First-principles data

r2SCAN predicts that Pt₅Cu₂Sn [P4/mmm] has a volume per atom of 14.8 Å3/atom.